First-principles data

- Mg at the (10-11)[1-210] symmetric tilt grain boundary in hcp Ru, 1.52 solute atoms per nm²: DFT-r2SCAN (remark: this method missed its lab check) minimum segregation energy over all sites, relative to the most stable bulk Ru site (negative if bound) -0.31 eV